Si vacancy close to the SiO2/strained Si0.75Ge0.25(110) interface (in-plane lattice constant of Si), in the Si0.75Ge0.25, 0.8 Å away from interface 1, site bonded to 1 oxygen and 3 silicon atoms
functional: HISS
remark: one site in one model; one charge is only metastable; includes a wider rearrangement of the stack; not converged with the cell's size; the same calculation in HSE06 missed its lab check
thermodynamic charge transition level ε(+2/+1) referenced to the Si0.75Ge0.25 valence band maximum: -0.36 eV